formula  space group  case  method  result
AlFe2Si  P4/mmm  under biaxial strain of -2.4% in the (100) plane  PBEsol+DMFT  largest long-lived d-shell local moment in the paramagnetic state 0.209 μB; max. d-shell μ_inst 1.580 μB; quasi-particle mass in units of the bare band mass 1.378
HgPb3Se2Te2  R3m  -  PBEsol  minimum optical phonon frequency ω_min at the Γ point (imaginary modes negative) 33.06 cm⁻¹